DFT results

cubic Au (Fm-3m), vacancy-mediated Al diffusion, substituting for Au, as a complex with a vacant Au site; RPBE on r²SCAN geometries (remark: the same calculation in r2SCAN missed its lab check on differences between solutes); Q with thermal equilibrium vacancies: 0.58 eV; extrinsic diffusion activation energy (fixed vacancy concentration): 0.29 eV
cubic ZrN (Fm-3m), vacancy-mediated In diffusion, substitutional on the N site, paired with a N vacancy, chemical potentials limited by the elemental phases or spontaneous vacancy formation, competing compounds neglected; PBEsol on r²SCAN geometries (remark: the same calculation in r2SCAN missed its lab check; diffusion in real samples may be far faster); Q with thermal equilibrium vacancies (Zr-rich limit): 2.99 eV; Q with thermal equilibrium vacancies (N-rich limit): 5.96 eV
tetragonal MoSi2 (I4/mmm), vacancy-mediated Ca diffusion, substitutional on the Si site, paired with a Si vacancy, chemical potentials limited by the elemental phases or spontaneous vacancy formation, competing compounds neglected; optB86b-vdW on r²SCAN geometries (remark: the same calculation in r2SCAN missed its lab check; may not be converged with the cell's size; diffusion in real samples may be far faster); Q with thermal equilibrium vacancies (Mo-rich limit): 1.90 eV; Q with thermal equilibrium vacancies (Si-rich limit): 2.59 eV
cubic Ag (Fm-3m), vacancy-mediated K diffusion, substituting for Ag, as a complex with a vacant Ag site; optB86b-vdW on r²SCAN geometries (remark: the same calculation in r2SCAN missed its lab check on differences between solutes); Q with thermal equilibrium vacancies: 1.20 eV; extrinsic diffusion activation energy (fixed vacancy concentration): 0.26 eV
TiSi (Pnma), Au migration by the vacancy mechanism, on Ti's site, paired with a vacancy of Ti, axes b < c < a, rich limits set by the pure elements or spontaneous vacancies, ignoring other compounds; PBEsol on r²SCAN geometries (remark: the same calculation in r2SCAN missed its lab check; diffusion in real samples may be far faster); Q with thermal equilibrium vacancies (Ti-rich limit): 6.25 eV; Q with thermal equilibrium vacancies (Si-rich limit): 4.55 eV
tetragonal Ru2Al3 (I4/mmm), vacancy-mediated Li diffusion, substitutional on the Al site, paired with an Al vacancy, chemical potentials limited by the elemental phases or spontaneous vacancy formation, competing compounds neglected; r2SCAN (remark: this method missed its lab check; an upper bound; diffusion in real samples may be far faster); Q with thermal equilibrium vacancies (Ru-rich limit): 2.98 eV; Q with thermal equilibrium vacancies (Al-rich limit): 4.26 eV
trigonal Ta2N (P-31m), vacancy-mediated Mg diffusion, substitutional on the Ta site, paired with a Ta vacancy, chemical potentials limited by the elemental phases or spontaneous vacancy formation, competing compounds neglected; r2SCAN (remark: this method missed its lab check; diffusion in real samples may be far faster); Q with thermal equilibrium vacancies (Ta-rich limit): 6.36 eV; Q with thermal equilibrium vacancies (N-rich limit): 4.81 eV
orthorhombic ZrSi2 (Cmcm), vacancy-mediated La diffusion, on Si's site, paired with a Si vacancy, axes c < a < b, rich limits from the pure elements or spontaneous vacancy formation, competing phases ignored; r2SCAN (remark: this method missed its lab check; diffusion in real samples may be far faster); Q with thermal equilibrium vacancies (Zr-rich limit): -0.42 eV; Q with thermal equilibrium vacancies (Si-rich limit): 0.37 eV
hexagonal Pd2Si (P-62m), vacancy-mediated Al diffusion, substitutional on the Pd site, paired with a Pd vacancy, chemical potentials limited by the elemental phases or spontaneous vacancy formation, competing compounds neglected; optB86b-vdW on r²SCAN geometries (remark: the same calculation in r2SCAN missed its lab check; diffusion in real samples may be far faster); Q with thermal equilibrium vacancies (Pd-rich limit): 2.63 eV; Q with thermal equilibrium vacancies (Si-rich limit): 1.62 eV
hexagonal TaN (P-62m), vacancy-mediated Cd diffusion, substitutional on the Ta site, paired with a Ta vacancy, chemical potentials limited by the elemental phases or spontaneous vacancy formation, competing compounds neglected; RPBE on r²SCAN geometries (remark: the same calculation in r2SCAN missed its lab check; may not be converged with the cell's size; diffusion in real samples may be far faster); Q with thermal equilibrium vacancies (Ta-rich limit): 6.39 eV; Q with thermal equilibrium vacancies (N-rich limit): 4.42 eV
cubic ScAl (Pm-3m), vacancy-mediated vanadium diffusion, substitutional on the Sc site, paired with a Sc vacancy, chemical potentials limited by the elemental phases or spontaneous vacancy formation, competing compounds neglected; RPBE on r²SCAN geometries (remark: the same calculation in r2SCAN missed its lab check; the whole cell distorts, so it may depend on the cell's size; an upper bound; diffusion in real samples may be far faster); Q with thermal equilibrium vacancies (Sc-rich limit): 2.20 eV; Q with thermal equilibrium vacancies (Al-rich limit): 1.34 eV
RuAl (Pm-3m), Zr migration by the vacancy mechanism, starting from Zr on Ru's site and a vacancy of Ru, whose lowest pair has Zr moved to Al's site, rich limits set by the pure elements or spontaneous vacancies, ignoring other compounds; RPBE on r²SCAN geometries (remark: the same calculation in r2SCAN missed its lab check; an upper bound; diffusion in real samples may be far faster); Q with thermal equilibrium vacancies (Ru-rich limit): 3.61 eV; Q with thermal equilibrium vacancies (Al-rich limit): 2.34 eV
Ni2Al3 (P-3m1), Na migration by the vacancy mechanism, on Ni's site, paired with a vacancy of Ni, rich limits set by the pure elements or spontaneous vacancies, ignoring other compounds; r2SCAN (remark: this method missed its lab check; an upper bound; diffusion in real samples may be far faster); Q with thermal equilibrium vacancies (Ni-rich limit): 3.48 eV; Q with thermal equilibrium vacancies (Al-rich limit): 1.88 eV
RhAl (Pm-3m), K migration by the vacancy mechanism, on Rh's site, paired with a vacancy of Rh, rich limits set by the pure elements or spontaneous vacancies, ignoring other compounds; PBEsol on r²SCAN geometries (remark: the same calculation in r2SCAN missed its lab check; may not be converged with the cell's size; an upper bound; diffusion in real samples may be far faster); Q with thermal equilibrium vacancies (Rh-rich limit): 5.03 eV; Q with thermal equilibrium vacancies (Al-rich limit): 3.09 eV
Mo3Al (Pm-3n), Ti migration by the vacancy mechanism, on Mo's site, paired with a vacancy of Mo, rich limits set by the pure elements or spontaneous vacancies, ignoring other compounds; optB86b-vdW on r²SCAN geometries (remark: the same calculation in r2SCAN missed its lab check; an upper bound; diffusion in real samples may be far faster); Q with thermal equilibrium vacancies (Mo-rich limit): 6.48 eV; Q with thermal equilibrium vacancies (Al-rich limit): 6.18 eV
orthorhombic Ni2Si (Pnma), vacancy-mediated La diffusion, Ni sublattice, paired with V_Ni, lattice parameters b < a < c, rich limits at the elemental references or the onset of spontaneous vacancy formation, other compounds not considered; r2SCAN (remark: this method missed its lab check; the whole cell distorts, so it may depend on the cell's size; diffusion in real samples may be far faster); Q with thermal equilibrium vacancies (Ni-rich limit): 1.74 eV; Q with thermal equilibrium vacancies (Si-rich limit): 0.95 eV
cubic AuAl2 (Fm-3m), vacancy-mediated Sn diffusion, substitutional on the Al site, paired with an Al vacancy, chemical potentials limited by the elemental phases or spontaneous vacancy formation, competing compounds neglected; optB86b-vdW on r²SCAN geometries (remark: the same calculation in r2SCAN missed its lab check; diffusion in real samples may be far faster); Q with thermal equilibrium vacancies (Au-rich limit): 1.64 eV; Q with thermal equilibrium vacancies (Al-rich limit): 2.31 eV
Ti2AlC (P63/mmc), Bi migration by the vacancy mechanism, on Al's site, paired with a vacancy of Al; r2SCAN (remark: this method missed its lab check; diffusion in real samples may be far faster); activation energy of diffusion with equilibrium vacancies, referenced to bulk Al: 3.64 eV
tetragonal IrO2 (P42/mnm), vacancy-mediated Mn diffusion, substitutional on the Ir site, paired with an Ir vacancy, chemical potentials limited by the elemental phases or spontaneous vacancy formation, competing compounds neglected; PBEsol on r²SCAN geometries (remark: the same calculation in r2SCAN missed its lab check; a saddle isn't fully relaxed; a lower path may be missing; diffusion in real samples may be far faster); Q with thermal equilibrium vacancies (Ir-rich limit): 7.21 eV; Q with thermal equilibrium vacancies (O-rich limit): 4.55 eV
HfN (Fm-3m), Pd migration by the vacancy mechanism, on Hf's site, paired with a vacancy of Hf, rich limits set by the pure elements or spontaneous vacancies, ignoring other compounds; r2SCAN (remark: this method missed its lab check; diffusion in real samples may be far faster); Q with thermal equilibrium vacancies (Hf-rich limit): 3.93 eV; Q with thermal equilibrium vacancies (N-rich limit): 3.04 eV